When phosphorus at the carbon position (PC) (site 3 of 5) in ordered Sn$_{0.2}$Si$_{0.8}$C [P3m1] (1 in every 15 substituted) is calculated with GGA-PBE (remark: doubtful), the net spin moment of the cell is 0.185 μB and the largest spin moment on one atom is 0.005 μB. We ran GGA-PBE on a neutral missing oxygen atom (VO) (site 2 of 10) in ordered Ta$_{1.5}$Nb$_{0.5}$O$_{5}$ [Pm] (28-atom supercell) (remark: doubtful: the moment doesn't fit the electron count, so bands are partly filled on this k-mesh) and found that its net spin moment of the cell is 0.666 μB and its largest spin moment on one atom is 0.052 μB. When nitrogen at the oxygen position (NO) (next to 3 Mg and 2 Zn) in ordered Mg$_{0.5}$Zn$_{0.5}$O [P$\bar{6}$m2] (1 in every 16 substituted) is calculated with GGA-PBE, the net spin moment of the cell is 1 μB and the largest spin moment on one atom is 0.368 μB. When a neutral missing aluminum atom (VAl) (site 2 of 3) in Al$_{5}$InSb$_{6}$ [C222] (24-atom supercell) is calculated with TPSS (remark: doubtful), the net spin moment of the cell is 0.359 μB and the largest spin moment on one atom is 0.030 μB. We ran GGA-PBEsol on As substituting for Se in a sheet of Al2SeS (1 in 9) (remark: doubtful) and found that its net spin moment of the cell is 1 μB. We ran HSEsol on nickel at the cobalt position (NiCo) in CoSb$_{3}$ skutterudite (dopant: Ni, 25%) (remark: doubtful) and found that its net spin moment of the cell is 0.000 μB and its largest spin moment on one atom is 0.021 μB. When antimony at the sulfur position (SbS) in Be$_{4}$MgSSe$_{4}$ [Imm2] (1 in every 5 substituted) is calculated with GGA-PBEsol, the net spin moment of the cell is 1 μB and the largest spin moment on one atom is 0.153 μB. We ran GGA-PBEsol on a neutral missing oxygen atom (VO) (4-fold site) in manganite (HMnO$_{2}$) (32-atom supercell) and found that its net spin moment of the cell is 0.000 μB and its largest spin moment on one atom is 3.430 μB. When a neutral missing potassium atom (VK) (next to 6 Cl) in ordered KI$_{0.25}$Cl$_{0.75}$ [Pm$\bar{3}$m] (32-atom supercell) is calculated with GGA-PBEsol (remark: doubtful), the net spin moment of the cell is 0.246 μB and the largest spin moment on one atom is 0.022 μB. When germanium at the aluminum position (GeAl) (site 2 of 2) in γ-AlH$_{3}$ (dopant: Ge, 8.33%) is calculated with GGA-PBEsol (remark: doubtful), the net spin moment of the cell is 0.457 μB and the largest spin moment on one atom is 0.082 μB. We ran GGA-PBE on fluorine at the oxygen position (FO) in TiO$_{2}$ [P3$_{1}$21] (1 in every 18 substituted) and found that its net spin moment of the cell is 0.926 μB and its largest spin moment on one atom is 0.161 μB. We ran WC on a neutral interstitial carbon atom (C$_{\mathrm{i}}$) in CrAsBr [R3m] (24-atom supercell) and found that its net spin moment of the cell is 17.99 μB and its largest spin moment on one atom is 2.196 μB. When a neutral interstitial fluorine atom (F$_{\mathrm{i}}$) in O1-NiO$_{2}$ (27-atom supercell) is calculated with DFT-LDA (remark: doubtful: the moment doesn't fit the electron count, so bands are partly filled on this k-mesh), the net spin moment of the cell is 0.533 μB and the largest spin moment on one atom is 0.085 μB. When a neutral missing phosphorus atom (VP) (site 3 of 8) in ordered Ga$_{0.125}$Al$_{0.875}$P [R3m] (48-atom supercell) is calculated with GGA-PBEsol (remark: doubtful: the moment doesn't fit the electron count, so bands are partly filled on this k-mesh), the net spin moment of the cell is 0.506 μB and the largest spin moment on one atom is 0.059 μB. We ran GGA-PBEsol on a neutral Hf vacancy in SrHfO3 [Pnma] (40-atom cell) and found that its net spin moment of the cell is 4 μB and its largest spin moment on one atom is 0.427 μB. When nitrogen at the oxygen position (NO) (next to 1 Hf and 2 Ti) in HfGeZrTiO$_{8}$ [Pm] (dopant: N, 6.25%) is calculated with PBEsol+U, the net spin moment of the cell is 1 μB and the largest spin moment on one atom is 0.746 μB.